r2SCAN+rVV10 run on chalcopyrite-type zinc germanium diphosphide finished: net magnetization = 0.00 Bohr magnetons per atom
r²SCAN run on ThHg2 (space group P63/mmc) finished: net magnetization = 0.00 Bohr magnetons per atom